| Crystal | Case | Method | Remark | Isotropic component of the ⁹¹Zr hyperfine tensor [MHz] |
|---|---|---|---|---|
| monoclinic ZrO₂ | N(O)–C(O), charge 0, spin 1/2, on the O site with 4 Zr at a mean 2.21 Å and the O site with 3 Zr at a mean 2.09 Å, about C1 symmetry, nucleus: Zr with 5 O at 2.05 to 2.20 Å, 1 N at 2.11 Å and 1 C at 2.17 Å, 2.11 Å from the atom with the most spin | r2SCAN on HSE06 geometries | this charge is never the stable one; the isotropic part is numerically unsure by about 3 MHz; the isotropic part lacks core polarization; in a test radical the isotropic part was over 25% off the all-electron value | 9.59 |